When the (110) surface of TiAuCuIn (F-43m) (9.0 Å film) is calculated with EV93, the work function Φ is 4.01 eV. When a neutral Zn vacancy (next to 3 Sc and 6 Zn) in ScZn2 (P-62m) (27-atom cell) is calculated with PBEsol, the N(E) within ~0.4 eV of EF is 0.618 states/eV per atom.